Simulation summary

monoclinic TiMnO4 in P21/c, point defect V_Ti^{0}, 36-atom supercell / DD-PBE0 (remark: doubtful) / calculated max. energy gap near EF 0.359 eV
orthorhombic La2Pd4AuSb3 in C222, point defect Li_Pd (site 2 of 3), 1/12 substitution / PBEsol / DOS within ~0.4 eV of EF 0.438 states/eV per atom
diamond-cubic germanium, point defect Mo_Ge, 1/54 substitution / r2SCAN / total magnetic moment per cell 2 μ_B / maximum atom-resolved spin moment 1.523 μ_B
monoclinic Ba2Cu3AuP8 in C2 / MACE-MPA-0 (machine-learned potential) / V/N 21.9 A^3/atom
Sn5C3Ge2 in P3m1, neutral Ge vacancy (site 1 of 2), 30-atom cell, from the pure elements / r2SCAN / defect formation enthalpy ΔHf -0.86 eV
hexagonal Ti4InGeN2 in P-6m2 / HSE06 (remark: doubtful: it includes the strain energy of another functional's geometry) / formation energy -1.21 eV/atom
LaAu2GaSn in P4/nmm / HSE06 (remark: doubtful: it includes the strain energy of another functional's geometry) / formation energy -0.73 eV/atom
CuCoCr4S8 in F-43m / HISS / maximum atom-resolved spin moment 3.026 μ_B